Task: estimate the r2SCAN+rVV10 result for SrEuAu2Sb2 in P-3m1.
Answer: net magnetic moment μ 1.17 μB per atom

Task: estimate the r2SCAN+rVV10 result for Cs2HgNbBr6 in R-3m.
Answer: net magnetic moment μ 0.10 μB per atom

Task: estimate the r2SCAN+U result for NaCeCl4 in P-1.
Answer: net magnetic moment μ 0.17 μB per atom

Task: estimate the r2SCAN+rVV10 result for KAg2RhCl8 in P-1.
Answer: net magnetic moment μ 0.00 μB per atom

Task: estimate the r2SCAN+rVV10 result for CuUSn2S5 in Cmc21.
Answer: net magnetic moment μ 0.00 μB per atom

Q: What does DFT (r2SCAN) give for Ti2VAu in P42/mmc?
A: The net magnetic moment μ is 0.00 μB per atom.

Q: What does DFT (r2SCAN) give for GdPaRu2 in P4/mmm?
A: The net magnetic moment μ is 1.75 μB per atom.

Task: estimate the r2SCAN+U+rVV10 result for Cs3AgCu2Cl8 in C2/m.
Answer: net magnetic moment μ 0.00 μB per atom

Q: What does DFT (r2SCAN) give for Cu3ZnV4O14 in P1?
A: The net magnetic moment μ is 0.05 μB per atom.

Task: estimate the r2SCAN+U result for HgZnNiF6 in P-31c.
Answer: net magnetic moment μ 0.00 μB per atom

Q: What does r2SCAN+U+rVV10 give for Rb2CrBr6 in Fm-3m?
A: The net magnetic moment μ is 0.00 μB per atom.

Q: What does DFT (r2SCAN) give for Y6InSi2 in Immm?
A: The net magnetic moment μ is 0.04 μB per atom.